First-principles data

cubic Li2S
functional: LDA
G_Hill: 36.27 GPa
VRH-averaged elastic modulus E: 86.28 GPa
c11: 92.35 GPa
c12: 23.26 GPa
c44: 37.47 GPa

Mg4TiSiO8 (space group F-43m)
functional: PET-OMAD-S (machine-learned potential)
G_Hill: 96.34 GPa
VRH-averaged elastic modulus E: 242.1 GPa
highest Γ-point phonon frequency of the simulation cell: 808.0 1/cm
mixing energy relative to Mg2SiO4 and Mg2TiO4 in the Fd-3m structure: 10.85 meV atom⁻¹
Poisson's ratio (Voigt–Reuss–Hill average): 0.257
polycrystalline longitudinal elastic wave velocity vl: 9.079 km/s

orthorhombic BaCaPd4Zn4 (space group Cmmm)
functional: MACE-MPA-0 (machine-learned potential)
G_Hill: 16.39 GPa
VRH-averaged elastic modulus E: 45.10 GPa
highest Γ-point phonon frequency of the simulation cell: 178.2 1/cm
mixing energy relative to CaPd2Zn2 and BaPd2Zn2 in the I4/mmm structure: 13.54 meV atom⁻¹
Poisson's ratio (Voigt–Reuss–Hill average): 0.376
polycrystalline longitudinal elastic wave velocity vl: 3.452 km/s

orthorhombic BaPb2F6 (space group Immm)
functional: SevenNet-0 (machine-learned potential)
G_Hill: 21.66 GPa
VRH-averaged elastic modulus E: 57.89 GPa
Poisson's ratio (Voigt–Reuss–Hill average): 0.336
polycrystalline longitudinal elastic wave velocity vl: 3.665 km/s
transverse sound velocity vt of the polycrystalline aggregate: 1.820 km/s
Debye temperature (elastic): 228.8 K

tetragonal HfTiSi (space group I4/mmm)
functional: MACE-MPA-0 (machine-learned potential)
G_Hill: 78.55 GPa
VRH-averaged elastic modulus E: 201.1 GPa
c11: 192.8 GPa
c12: 123.1 GPa
c13: 118.4 GPa
c33: 286.6 GPa

tetragonal Ba4HfGe3O12 (space group P4/mmm)
functional: PBEsol
G_Hill: 112.2 GPa
VRH-averaged elastic modulus E: 275.1 GPa
Poisson's ratio (Voigt–Reuss–Hill average): 0.227
polycrystalline longitudinal elastic wave velocity vl: 6.472 km/s
transverse sound velocity vt of the polycrystalline aggregate: 3.849 km/s

trigonal AgIr2Sn2 (space group P-3m1)
functional: MACE-MPA-0 (machine-learned potential)
G_Hill: 33.91 GPa
VRH-averaged elastic modulus E: 93.19 GPa
c11: 159.6 GPa
c12: 102.6 GPa
c13: 92.31 GPa
c33: 227.1 GPa

triclinic Ge3PO4F3 (space group P1)
functional: SevenNet-0 (machine-learned potential)
G_Hill: 6.64 GPa
VRH-averaged elastic modulus E: 16.27 GPa
Poisson's ratio (Voigt–Reuss–Hill average): 0.226
polycrystalline longitudinal elastic wave velocity vl: 2.472 km/s
transverse sound velocity vt of the polycrystalline aggregate: 1.471 km/s
Debye temperature (elastic): 184.3 K

Sc2InY2N5 (space group C2/m)
functional: PET-OMAD-S (machine-learned potential)
G_Hill: 111.9 GPa
VRH-averaged elastic modulus E: 275.6 GPa
Poisson's ratio (Voigt–Reuss–Hill average): 0.232
polycrystalline longitudinal elastic wave velocity vl: 7.359 km/s
transverse sound velocity vt of the polycrystalline aggregate: 4.349 km/s
Debye temperature (elastic): 614.8 K

orthorhombic InAl3P3Sb (space group Pmm2)
functional: PET-MAD-S 1.6 (machine-learned potential)
G_Hill: 35.56 GPa
VRH-averaged elastic modulus E: 90.69 GPa
Poisson's ratio (Voigt–Reuss–Hill average): 0.275
calculated Vickers hardness (empirical relation): 5.370 GPa
polycrystalline longitudinal elastic wave velocity vl: 5.662 km/s
transverse sound velocity vt of the polycrystalline aggregate: 3.154 km/s

rhombohedral Ca2SbI (space group R-3m)
functional: PET-OMAD-S (machine-learned potential)
G_Hill: 15.63 GPa
VRH-averaged elastic modulus E: 39.24 GPa
c11: 54.23 GPa
c12: 18.79 GPa
c13: 14.96 GPa
c33: 38.55 GPa

monoclinic ScAgSe2 (space group C2/m)
functional: PET-OMat-S+D3(BJ) (machine-learned potential)
G_Hill: 17.97 GPa
VRH-averaged elastic modulus E: 48.37 GPa
highest Γ-point phonon frequency of the simulation cell: 267.2 1/cm
Poisson's ratio (Voigt–Reuss–Hill average): 0.346
polycrystalline longitudinal elastic wave velocity vl: 3.657 km/s
transverse sound velocity vt of the polycrystalline aggregate: 1.774 km/s

NaC2O2 (space group C2/m)
functional: r2SCAN
G_Hill: 13.19 GPa
VRH-averaged elastic modulus E: 35.01 GPa
Poisson's ratio (Voigt–Reuss–Hill average): 0.327
polycrystalline longitudinal elastic wave velocity vl: 4.913 km/s
transverse sound velocity vt of the polycrystalline aggregate: 2.491 km/s

LaPdAg2 (space group R3m)
functional: SevenNet-l3i5 (machine-learned potential)
G_Hill: 17.17 GPa
VRH-averaged elastic modulus E: 47.90 GPa
c11: 121.2 GPa
c12: 72.97 GPa
c13: 58.86 GPa
c33: 82.48 GPa